- GaSe-like AlS monolayer supported on a polar α-In2Se3-like Ga2S3 monolayer, 1×1 on 1×1 cells, the polar layer strained to fit, the polar layer's dipole towards GaSe-type AlS, which lies on its fourfold side: optB86b-vdW (remark: not checked against measurements) calculated E_g 1.1 eV
- GaAlAs2 (P-4m2) at a substitutional Te doping level of 1.4×10²¹/cm³ (6.25% of As positions), ordered alloy, periodic array of neutral dopants, at the undoped r2SCAN lattice, no spin-orbit coupling: HSE06 on r2SCAN geometries (remark: this method missed its lab check) calculated doped-minus-undoped band gap difference using the host-like band edges 0.020 eV
- a-In–Ga–Zn–O with cation ratio In:Ga:Zn = 4:1:1, In atom (bonded to 6 O; 2.58 Å from the defect) at an O vacancy holding one H (charge -1; as H on metal; the missing O was bonded to 1 In and 2 Ga; nearest metals Ga at 1.6 Å, In at 1.7 Å, Ga at 2.1 Å, In at 3.5 Å and In at 3.6 Å): HSE06 on r2SCAN geometries (remark: such values missed their lab check, which had only other elements; a learned potential made the glass; it may ionize in a larger cell; metals trap two of the electrons, and in HSE06 such forms are almost never as stable as charge +1) ¹¹⁵In nuclear quadrupole coupling constant (C_Q) -174 MHz
- wurtzite BeO (space group P63mc), interstitial Ta: G0W0@r2SCAN + r2SCAN relaxation energies (remark: a lower state may be missing; not converged with the cell's size; spin-orbit coupling matters here, and is left out; less sure for a partly filled d or f shell; the host's gap may be too narrow; not checked against measurements) (2-/-) thermodynamic transition level above the valence band edge 8.78 eV
- a-In–Ga–Zn–O with cation ratio In:Ga:Zn = 1:3:6, Ga atom (with a share of the trapped electrons; neighbours O at 1.89, 1.93 and 1.94 Å; nearest metal Zn at 2.36 Å; 2.61 Å from the defect) at interstitial H (charge -1; as a hydroxyl; nearest metals Zn at 2.4 Å, Ga at 2.4 Å, Ga at 2.6 Å, Ga at 2.8 Å and Zn at 3.1 Å): LAK on r2SCAN geometries (remark: such values missed their lab check; a learned potential made the glass; metals trap two of the electrons, and in HSE06 such forms are almost never as stable as charge +1) C_Q (e²qQ/h) of ⁷¹Ga -28.0 MHz, quadrupole asymmetry parameter η 0.17
- monoclinic zirconium dioxide (space group P21/c), diffusion of interstitial Co, path: the lowest for long-range travel along one line, charge +2: DFT-PBEsol (remark: a change of spin could lower the barrier; a rival form or path lies close; not checked against measurements) activation volume for migration (positive when the barrier increases with pressure) 4.4 Å3
- initially unpassivated silver (111) surface with sulfur adsorbed to an areal density of 10.4 atoms/nm², 0.86 nm² cell: r2SCAN+rVV10 (remark: a rebuilt layer, which a real surface needn't reach) number of back bonds broken in the simulation cell 45
- clean AlN(11-20) surface, neutral Ca atom on Al's site, 1.07 nm² cell: r2SCAN+rVV10 (remark: includes a rearrangement of the surface; its k-points omit Γ, so the gap may be too wide) highest occupied level of the slab (with Ca in the third atomic layer, relative to vacuum) -5.80 eV, lowest unoccupied level of the slab (with Ca in the third atomic layer, relative to vacuum) -5.51 eV, highest occupied level of the slab (with Ca in the fourth atomic layer, relative to vacuum) -5.45 eV, lowest unoccupied level of the slab (with Ca in the fourth atomic layer, relative to vacuum) -5.14 eV
- m-hafnia, (V_O + Nb_Hf) complex, charge 0, spin 1/2, on the O site with 4 Hf at a mean 2.20 Å, about C1 symmetry, nucleus: Nb with 6 O at 2.04 to 2.24 Å, part of the defect and with the most spin: hybrid DFT (HSE06) (remark: transition-metal guests' couplings missed their lab check; much of the isotropic part may be the PAW potential's error; the PAW potential put a test molecule's isotropic part far off; the orbital term is left out, and may be large) ⁹³Nb Fermi contact hyperfine coupling a_iso -174 MHz
- the reaction H2O* → OH* + H* on Ru(0001) precovered with 2.5 acac per nm², 1.59 nm² cell, acac: acetylacetonate: optB88-vdW//rev-vdW-DF2 (remark: not checked against measurements) surface reaction energy ΔE, each adsorbate in its own cell -0.08 eV
- gaseous HfI3, name: hafnium triiodide: binary-encounter-Bethe (BEB) theory on G0W0 levels//ωB97X-D3(BJ) (remark: not checked against measurements) electron-impact total ionization cross section (TICS) at 50 eV 21.3 Å², electron-impact total ionization cross section (TICS) at 70 eV 20.8 Å², electron-impact total ionization cross section (TICS) at 100 eV 18.9 Å², electron-impact total ionization cross section (TICS) at 200 eV 13.7 Å², electron-impact total ionization cross section (TICS) at 500 eV 7.53 Å², electron-impact total ionization cross section (TICS) at 1000 eV 4.44 Å²
- amorphous oxide of In and Zn in the atomic ratio 1:3, O atom (bonded to 1 In and 3 Zn; 3.47 Å from the defect) at an O vacancy (charge 0; the missing O was bonded to 4 Zn; nearest metals Zn at 1.6 Å, Zn at 1.8 Å, Zn at 1.9 Å, Zn at 2.1 Å and Zn at 3.5 Å): DFT (r2SCAN) (remark: such values missed their lab check; a learned potential made the glass) ¹⁷O quadrupolar coupling constant C_Q -1.78 MHz, quadrupole asymmetry parameter η 0.67
- monoclinic ordered In0.125Al0.875N (space group Cm), Re_Al center, an ordered alloy, on the 4b site with 4 N neighbours at a mean 1.90 Å: hybrid DFT (HSE06) d_min(Re–N), q = +4 1.80 Å, magnitude of the Re displacement from its lattice site for defect charge +4 0.04 Å, d_min(Re–N), q = +3 1.84 Å, magnitude of the Re displacement from its lattice site for defect charge +3 0.07 Å, d_min(Re–N), q = +2 1.92 Å, magnitude of the Re displacement from its lattice site for defect charge +2 0.12 Å
- ScAl (space group Pm-3m), K on Sc's site: PBEsol on r2SCAN geometries (remark: not checked against measurements; may not be converged with the cell's size) dissolution energy of K with elemental bulk K and Sc as reference states 3.01 eV
- bare tetragonal SrTiO3(001), TiO2-ended, ordered monolayer of the phosphonic acid C4H11O3P (R-PO(OH)2 → RPO3H* + H*, R = butyl, H* on a surface anion), 2.2 molecules per nm², 2 per cell: optB88-vdW on rev-vdW-DF2 geometries (remark: this kind of calculation missed its lab check; such changes were mostly too negative) coating-induced work function change Δφ from the vacuum level shift under flat-band conditions -0.66 eV
- S-covered TiN(100) at a coverage of 8.4 S atoms/nm², starting from the clean surface, 0.71 nm² cell: r2SCAN+rVV10 (remark: a rebuilt layer, which a real surface needn't reach; from a provisional projection; the slab may be too thin) ICOHP(S-Ti), mean for added S bonded to 3 Ti -3.13 eV, ICOBI-derived mean bond order of S–Ti bonds formed by added S having 3 Ti in the first coordination shell 0.67
- 2H-aluminum nitride, (Y_Al + Mg_Al) complex, charge +1, spin 1, about C1 symmetry, nucleus: Al with 4 N at 1.86 to 1.94 Å, 4.69 Å from the atom with the most spin: PBEsol on HSE06 geometries (remark: the isotropic part lacks core polarization) isotropic ²⁷Al HFCC -8.18 MHz, ²⁷Al anisotropic hyperfine constant b (A∥ = a + 2b) 0.73 MHz
- ScF3(100) at its sixfold site, reaction Sc(OCH3)* + 2 F* → Sc vacancy + ScF2(OCH3)(g) at a top Sc atom (originally bonded to 6 F), 1.62 nm² cell: r2SCAN+rVV10 (remark: not checked against measurements; includes a rearrangement of the surface; the vacancy's form may be peculiar to r2SCAN+rVV10) E_des(etch product) 4.75 eV
- the aqueous cleavage of the Si-N bond of Si(NHSiH3)2(NH2)-NH2 (a cluster model of silicon nitride) by water (helped by NH3), 3 further explicit waters, etchant at 1 mol/L, associative path: PBE0-D3(BJ)/SMD//B3LYP-D4 (remark: this method missed its lab check; the change with temperature is unreliable; ωB97M-V's Si-N barriers are far below those from measured etch rates) log10 of the per-bond transition state theory rate in s⁻¹ at 80 °C in 1 M etchant 1.8
- hexagonal pentatitanium trisilicide (Ti5Si3) (space group P63/mcm), Bi diffusion by exchange with a vacancy, on Ti's site, paired with a vacancy of Ti, rich limits set by the pure elements or spontaneous vacancies, ignoring other compounds: optB86b-vdW on r2SCAN geometries (remark: the same calculation in r2SCAN missed its lab check; diffusion in real samples may be far faster) E_a for diffusion, equilibrium c_v, Ti-rich 4.84 eV, E_a for diffusion, equilibrium c_v, Si-rich 3.60 eV
- reaction SiH3CH3* → CH3* + SiH3* on Si-terminated MnP-type RhSi(011) (axes b < a < c) precovered with 4.4 PF3 per nm², 1.58 nm² cell: rev-vdW-DF2 (remark: not checked against measurements) surface reaction energy ΔE, each adsorbate in its own cell -0.28 eV
- lone F atom on freestanding monolayer h-BN hosting a 21.8° tilt boundary of 5–7 rings with homonuclear B–B bonds, the relaxed defect's two sides differ, and one is called the upper: r2SCAN+rVV10 (remark: r2SCAN+rVV10 missed the one such barrier measured; bonds of the sheet break open) ΔE‡ for passage from above, landing-site reference 3.33 eV, penetration barrier from the landing site, approaching from below 2.93 eV, energy of the membrane-crossing transition state relative to the separated atom and sheet -0.05 eV, transition-state energy for passing through the sheet, relative to ½ F2 0.79 eV, saddle-point energy for passage through the sheet, relative to the pristine-sheet adatom 1.58 eV
- Co_n cluster (n = 2) on silylated α-cristobalite SiO2(101) (OSiMe3 coverage 2.4 nm⁻², OH coverage 2.4 nm⁻²), lowest form found, unreacted with the surface: HSE06+D3(BJ)//r2SCAN+rVV10 (remark: the same calculation in r2SCAN+rVV10 missed its lab check; an atom lies within the surface; rests on an intact structure that is metastable against reacting with the surface) E_b = (E_slab + n E_atom − E_cluster/slab)/n 1.23 eV
- cubic ruthenium monosilicide (RuSi) (space group Pm-3m), one extra Au atom, having taken the site of one Si, which it pushed off: DFT (r2SCAN) atomic magnetic moment of gold 0 μ_B, V_rel 30.3 Å3, closest Au-Si contact 2.60 Å, closest Au-Ru contact 2.68 Å
- aqueous cleavage of the Si-P bond of Si(OH)3-PH2 (a cluster model of phosphorus-doped silicon) by HF, 3 further explicit waters, etchant at 1 mol/L, associative path: ωB97M-V/C-PCM//B3LYP-D4 (remark: this method missed its lab check; the change with temperature is unreliable) log10 of the per-bond transition state theory rate in s⁻¹ at 80 °C in 1 M etchant 0.8
- amorphous oxide of In and Ga in the atomic ratio 3:1, In atom (bonded to 5 O at 2.01 to 2.34 Å), defect-free, quenched sample 5: LAK on r2SCAN geometries (remark: such values missed their lab check, which had only other elements; a learned potential made the glass) ¹¹⁵In nuclear quadrupole coupling constant (C_Q) -338 MHz
- zinc blende cadmium telluride, Sb_Cd center: G0W0@r2SCAN + r2SCAN+rVV10 relaxation energies (remark: a charge may not be stable; spin-orbit coupling matters here, and is left out; not converged with the cell's size; not checked against measurements) (+/2+) thermodynamic transition level above the valence band edge 0.09 eV
- orthorhombic ZrAl (space group Cmcm), (V_Zr + C_i) complex, in a hole beside the vacant site: RPBE + defect scattering theory (remark: not checked against measurements) direction-averaged residual resistivity per atomic percent in the dilute limit 51.0 μΩ cm per at.%
- reaction Hf(NH3)(Cp)* → Hf(NH3)* + (Cp)* on Hf/N-terminated HfN(100): harmonic transition-state theory on optB88-vdW//rev-vdW-DF2 (remark: the same calculation in rev-vdW-DF2 missed its lab check on barriers; only an estimate, as no saddle converged) log10 of the rate constant of the forward reaction in s⁻¹ at 200 °C -5.1, log10 of the rate constant of the forward reaction in s⁻¹ at 300 °C -1.9, log10 of the rate constant of the forward reaction in s⁻¹ at 400 °C 0.4, log10 k_b (s⁻¹ per site, unit coverages) at 300 °C 2.9
- a-In–Ga–Zn–O with cation ratio In:Ga:Zn = 2:1:3, Zn atom (bonded to 3 O at 1.88 to 1.99 Å), defect-free, quenched sample 3: LAK on r2SCAN geometries (remark: such values missed their lab check; a learned potential made the glass) ⁶⁷Zn quadrupole coupling constant (C_Q) 50.3 MHz
- breaking of the Si-Ge bond in a cluster model of SiGe, Si(GeH3)(OH)2-GeH3, on reaction with HF in the aqueous phase, no further explicit waters, etchant at 1 mol/L, direct path with no adduct: B3LYP-D4/C-PCM (remark: this method missed its lab check; ωB97M-V's barriers for Ge and SiGe are far above those from measured etch rates) ΔG(lower → upper point) at T = 25 °C using the barrier-determining pair from ωB97M-V 155.9 kJ/mol
- reaction CN* → C* + N* on Al/Co-terminated CoAl(110) precovered with 3.3 I per nm², 0.91 nm² cell: RPBE//rev-vdW-DF2 (remark: not checked against measurements) surface reaction energy ΔE, each adsorbate in its own cell 0.69 eV